Simulation summary

When the (101) MnP-type PdGe surface is calculated with DFT (r2SCAN), the surface energy σ is 1.2 J/m^2. We ran DFT (r2SCAN) on monoclinic LiNd6O4(BO3)3F2 in C2/c and found that its bulk elastic modulus is 129 GPa.